Calculated properties

DFT-r2SCAN run on orthorhombic NiPtSc2 (Amm2) finished: density of states at the Fermi energy including spin-orbit interaction = 0.73 per eV per atom, cohesive energy including spin-orbit coupling = 5.29 eV per atom
DFT-r2SCAN run on tetragonal Pd9SbTi2 (P4/mmm) finished: density of states at the Fermi energy including spin-orbit interaction = 0.40 per eV per atom
DFT-r2SCAN run on orthorhombic HfPt (Pnma) finished: density of states at the Fermi energy including spin-orbit interaction = 0.55 per eV per atom, cohesive energy including spin-orbit coupling = 6.79 eV per atom
r2SCAN+rVV10 run on rhombohedral Ag6Cl12Re (R-3) finished: density of states at the Fermi energy including spin-orbit interaction = 0.41 per eV per atom